First-principles data

## hexagonal ordered HfZrCSe0.5S0.5 (space group P-6m2, No. 187), 3 + 3 superlattice
N12 results
formation energy per atom: -1.30 eV per atom

## CuInSe2 (space group P-4m2)
DFT-PBEsol results
formation energy per atom: -0.40 eV per atom
experiment: CuInSe2 (I-42d): formation enthalpy = -200 kJ/mol

## tetragonal MnFe2Si (space group P4/mmm, No. 123)
WC results
formation energy per atom: -0.29 eV per atom

## tetragonal CdTiGa2 (space group P4/mmm, No. 123)
DFT (LDA) results
formation energy per atom: -0.30 eV per atom

## hexagonal ordered Zr0.5Ti0.5Te (space group P-6m2, No. 187), 3 + 3 superlattice
PET-MAD-S 1.6 (machine-learned potential) results
formation energy per atom: -0.88 eV per atom

## orthorhombic Mo4Co2CuNi (space group Pmm2, No. 25), 2 + 2 superlattice
DFT-r2SCAN results
formation energy per atom: 0.16 eV per atom

## tetragonal ZrNb2N (space group P4/nmm, No. 129)
PET-OMat-S (machine-learned potential) results
formation energy per atom: -0.86 eV per atom

## Hf2Zr2CN2 (space group P2), 2 + 2 superlattice
DFT-PBEsol results
formation energy per atom: -1.42 eV per atom